HSE06 run on an O vacancy near the interface of orthorhombic HfO2(100) on amorphous SiO2, 5.8 Å into the orthorhombic HfO2 from interface 1, at a site bonded to 3 Hf (remark: one site in one model; this method missed its lab check) finished: ε_vert(+2 → +1) − E_VBM(orthorhombic HfO₂) = 4.92 eV, E_rel (q: +2 → +1, after the vertical transition) = 1.25 eV, ε_vert(+1 → +2) − E_VBM(orthorhombic HfO₂) = 2.40 eV, E_rel (q: +1 → +2, after the vertical transition) = 1.26 eV, total mass-weighted displacement, +2/+1 = 4.5 amu^½ Å